Calculated properties

HgZn2Se3 in Cc was studied in PET-OMat-S (machine-learned potential), where its E_f equals -0.5 eV/atom. Within LAK, ordered BaS0.8Te0.2 in I4/m (remark: doubtful: it includes the strain energy of another functional's geometry) is found to have an E_f of -2.3 eV/atom. Within PET-OMAD-S (machine-learned potential), Al2 Ba3 Sn2 in Immm is found to have an E_f of -0.5 eV/atom. Within HSE06, Co2Ru4Ge2Si in Amm2 (remark: doubtful: the cell isn't fully relaxed) is found to have an E_f of -0.3 eV/atom. Within optB88-vdW, MgCuP in F-43m (remark: doubtful: it includes the strain energy of another functional's geometry) is found to have an E_f of -0.4 eV/atom. Ge2 N4 Zr1 in Cc was studied in PBEsol (remark: doubtful: two programs disagree under PBEsol), where its E_f equals -0.6 eV/atom. Hf1 O4 Sn1 in I4_1/amd was studied in PBEsol, where its E_f equals -2.4 eV/atom. Zn3Cd3SeSTe4 in Cm was studied in PBEsol, where its E_f equals -0.4 eV/atom.